First-principles data

tetragonal YGa6 (P4/nbm, no. 125); DFT (r2SCAN); highest vibration at Γ, without the longitudinal shift: 263 cm⁻¹
Heusler Co2FeGe, (111) slab; DFT (r2SCAN); surface energy: 2.36 J/m²
NbAs2 (C2/m), (20-1) surface; DFT (r2SCAN); surface energy: 1.10 J/m²
rhombohedral InZr4Se8 (R-3m, no. 166); DFT (r2SCAN); density: 4.84 g/cm³; energy above competing phases: 7 meV/atom; cohesive energy: 4.94 eV/atom; states at Fermi level: 0.36 per eV per atom
CsAlTe3 (P21/c), (100) surface; r²SCAN+rVV10; surface energy: 0.18 J/m²
cubic Ti6InBi (Pm-3, no. 200), (211) slab; DFT (r2SCAN); surface energy: 1.60 J/m²
Tb3InC (Pm-3m), (110) surface; DFT (r2SCAN); work function: 2.30 eV
Ba2SrI6 (P-62m); derived from HSE06, and from the study of self-trapping (r²SCAN+rVV10, with the carrier's self-interaction removed), with any spin-orbit correction; theoretical band gap, with any spin-orbit shift, less the depth of the self-trapped hole's level: 1.93 eV
hexagonal K2Mo9Se9 (P63/m, no. 176); hybrid DFT (HSE06); theoretical band gap: 0.17 eV
rhombohedral ZnAlAsS (R3m, no. 160); G0W0 with spin-orbit coupling; theoretical band gap: 2.62 eV
chalcopyrite copper gallium diselenide; DFT (r2SCAN); density: 5.53 g/cm³; energy above competing phases: -42 meV/atom; cohesive energy: 3.52 eV/atom [measured: density = 5.56 g/cm³ (chalcopyrite), cohesive energy = 3.456 eV per atom (mass spectrometry)]
orthorhombic Sr2Ta2O7 (strontium pyrotantalate) (Cmcm, no. 63); DFT (r2SCAN); depth of the self-trapped electron's level: 0.94 eV; electron self-trapping energy: 0.13 eV; depth of the level of an electron self-trapped on Ta: 0.94 eV
cubic BaRhAs (P213, no. 198); r²SCAN+rVV10; net moment: 0.00 μB per atom
Zr2V2C3 (C2/m), dilute N solute; DFT (r2SCAN); heat of solution of N on C's site: -3.21 eV; heat of solution of N on C's site at saturation: 0.41 eV; change of volume by one atom of N on C's site: -1.8 Å³
A15 V3Co, (210) slab, without spin polarization; DFT (r2SCAN); work function: 4.25 eV
TaNi2Ru (Cmcm); DFT (r2SCAN); largest atomic moment: 0.33 μB; magnetisation: 0.17 T; size of the spin polarisation at Fermi level: 46 %; lead of parallel spins over the best other order: 4 meV per magnetic atom
orthorhombic Y3Ni4P4 (Immm, no. 71), (017) slab; DFT (r2SCAN) (remark: on (017), with the saddle 0.22 eV below the gas); barrier to splitting gaseous NH3 in r2SCAN: 0.00 eV
triclinic C5H7ON3S·3H2O (P-1, no. 2), B_C defect; the study of a defect (r²SCAN+rVV10, along one configuration coordinate); width of the defect's emission band at half its height, at 300 K: 0.69 eV; defect's Huang-Rhys factor: 3.6
monoclinic Ga2Al4O9 (C2/m, no. 12); the study of doping limits (r²SCAN, against HSE06's band edges); n-type doping limit below the conduction-band bottom: 0.73 eV
orthorhombic CdSiN2 (Pna21, no. 33), (210) slab; r²SCAN+rVV10 (remark: may be polar); surface energy: 2.12 J/m²
RuO2 (Pa-3), (221) surface; DFT (r2SCAN); surface energy: 1.71 J/m²
LaCu2Sn2 (P4/nmm), (001) surface; DFT (r2SCAN); adsorption energy of whole CO2 in r2SCAN: -1.52 eV
orthorhombic AuZnAl (Fddd, no. 70); DFT (r2SCAN); shear modulus: 18 GPa; Young's modulus: 50 GPa
hexagonal zinc sulfide, start: r²SCAN; GW (G0W0 from r²SCAN); theoretical band gap: 3.77 eV [measured: band gap = 3.91 eV (2H, 2 K, gap at Gamma)]
cubic Ti3Al2O (P4132, no. 213); r²SCAN+rVV10; net moment: 0.00 μB per atom
tetragonal BaSiO3 (barium metasilicate) (P4mm, no. 99); r²SCAN+rVV10; theoretical least direct gap: 3.19 eV
Co2CrGa (Fm-3m); DFT (r2SCAN); density: 8.71 g/cm³; energy above competing phases: 35 meV/atom; cohesive energy: 4.00 eV/atom; states at Fermi level: 0.50 per eV per atom
tetragonal ordered Mg0.8Zn0.2O (I4/m, no. 87); QSGW with the vertex; band gap by QSGW with the vertex: 7.28 eV; least direct gap by QSGW with the vertex: 7.89 eV
tetragonal NaMgAs (P4/nmm, no. 129); r²SCAN+rVV10; density: 2.99 g/cm³; energy above competing phases: -96 meV/atom; cohesive energy: 2.79 eV/atom
tetragonal ordered Hf0.5Ti0.5Ru (P4/mmm, no. 123); DFT (r2SCAN); bulk modulus: 217 GPa
orthorhombic K2Zn3S4 (Ibam, no. 72), (001) slab; r²SCAN+rVV10; surface energy: 0.41 J/m²
Ruddlesden–Popper Ba3Sn2O7; the study of doping limits (r²SCAN, against HSE06's band edges); n-type doping limit below the conduction-band bottom: -0.644 eV; p-type doping limit above the valence-band top: 0.94 eV